Calculated properties

When Sn3Rh9La3Si2 in No. 189 is calculated with r2SCAN, the DOS at the Fermi level (SOC included) is 0.20 per eV per atom.

We ran HSE06 on Cs4B9S9 in No. 2 and found that its calculated E_gap is 4.12 eV.

We ran r2SCAN on ZnCu3 in No. 44 and found that its DOS at EF is 0.26 per eV per atom.

We ran r2SCAN on LaCu2Al in P63/mmc and found that its width of the photon-energy range with hyperbolic dispersion is 0.00 eV and its average imaginary part of the interband relative permittivity (800–2500 nm) is 38.

When AuPdV3 in No. 107 is calculated with r2SCAN, the formation energy from the elements is -0.18 eV atom⁻¹.

We ran r2SCAN+U on Mo2La5O12 in No. 1 and found that its C45 is 0.1 GPa, its C46 is 1.3 GPa and its C56 is 4.7 GPa.

When Y2Cu2Sn in P4/mbm is calculated with r2SCAN, the DOS at EF is 0.54 per eV per atom.

We ran r2SCAN on Ti2ZnLa2O8 in No. 115 and found that its modulus of elasticity in shear is 58.4 GPa, its elastic modulus (E) is 155 GPa, its Poisson's ratio is 0.33, its crystallographic density Dx is 5.45 g/cm^3, its B is 147 GPa and its AU is 0.91.